Simulation summary

At the r²SCAN level, cubic PbRa₂TeO₆ [Fm3̄m, No. 225] shows a highest NQR line (O) of 2.07 MHz.